- IrO2, neutral O vacancy in a sheet, 36-atom cell: r2SCAN calculated electronic gap between occupied and empty levels 0.000 eV
- Sc2Ni2Sn in P4/mbm, (100) surface, 3.6 Å film: r2SCAN density of electronic states g(E) within roughly 0.2 eV on either side of the Fermi level 0.694 states/eV per atom
- GeSi2N4 in Cc: PBEsol lattice parameter a 6.539 Å, lattice parameter b 9.335 Å, c 5.688 Å
- K$_2$NiF$_4$ in I4/mmm, no. 139, Cr substituting for Ni, 1-in-4 replacement: PBE (remark: doubtful: the moment doesn't fit the electron count, so bands are partly filled on this k-mesh) calculated widest band gap in the vicinity of the Fermi level 0.720 eV, calculated electronic gap between occupied and empty levels 0.000 eV
- ZrSSe, two-dimensional structure: r2SCAN+rVV10 calculated band gap E$_g$ 1.0 eV
- orthorhombic NiGe in Pnma, (100) surface, 10.6 Å film: PBE (remark: doubtful: it includes the strain energy of another functional's geometry) surface formation energy 1.7 J/m2
- TaNbO$_5$ in Pm, no. 6, Mo substituting for Nb, 1-in-4 replacement: PBE substitution energy 3.0 eV
- Al in Fm-3m: PBE bulk modulus B$_0$ 77 GPa [experiment: bulk modulus = 76 GPa (fcc, 298 K, from elastic constants)]